DFT results

| crystal | space group | method | remark | ΔE<sub>f</sub> [eV/atom] | lab value |
|---|---|---|---|---|---|
| Ba<sub>2</sub>AlTaO<sub>6</sub> (barium aluminum tantalate) | Fm-3m | MACE-MPA-0+D3(BJ) (machine-learned potential) | - | -3.24 | - |
| Mg<sub>2</sub>O<sub>4</sub>SnZn | I4mm | DFT-PBEsol | - | -1.92 | - |
| rock salt tin monotelluride | Fm-3m | DFT (r2SCAN) | doubtful: it includes the strain energy of another functional's geometry | -0.26 | formation enthalpy -0.317 eV/atom (cubic) |
| TaVSe5 | Pmma | DFT (LDA) | - | -0.34 | - |